| Compound | Space group | System | Theory | Remark | Result |
|---|---|---|---|---|---|
| zinc-blende InP | F-43m | interstitial C, charge +2, no free-carrier scattering, 1e20 defects/cm³ | r2SCAN + T-matrix and Boltzmann transport | this method missed its lab check on dopants that give free carriers; the defect's scattering is probably a little low | relative lowering of the 300 K lattice thermal conductivity 77 %; increase in thermal resistivity at 300 K 53 m K/kW |
| zinc-blende GeSi | F-43m | Ag on Ge's site, ordered model, charge -1, no free-carrier scattering, 1e20 defects/cm³ | HSE06 (partly with r2SCAN force constants) + T-matrix and Boltzmann transport | the same calculation in r2SCAN missed its lab check on dopants that give free carriers; rough, as its electronic state depends on the k-points; the real, disordered material conducts heat much less well; the force constants are rough | relative lowering of the 300 K lattice thermal conductivity 77 %; increase in thermal resistivity at 300 K 25 m K/kW |
| beta-silicon nitride | - | silicon-site vanadium, charge +1, no free-carrier scattering, 1e20 defects/cm³, averaged over directions | r2SCAN + T-matrix and Boltzmann transport | this method missed its lab check on dopants that give free carriers; the defect's scattering is probably a little low; this method makes the pure crystal's conductivity far too high; a defect's relative effect may be much too large | relative lowering of the 300 K lattice thermal conductivity 41 % |